Formula	Space group	Case	Theory	Remark	Result
Hf4Zr3N8	C2/m	Sc substituting for Zr (site 2 of 2), 1 in 6	r2SCAN	doubtful	energy of substitution -0.52 eV
GaBAs2	#156	neutral vacant arsenic site (next to 1 B and 3 Ga), 36-atom cell, μi = μi(pure element)	r2SCAN	-	defect formation enthalpy ΔHf 1.60 eV
Ti5In2Bi(100) surface	#139	8.4 Å thick layer	PBEsol	-	WF 4.08 eV
CsNa2Bi(0001) surface	#164	11.4 Å thick layer	PBEsol	doubtful: the gap is so narrow that the bands may be crossed or inverted	theoretical energy gap 0.12 eV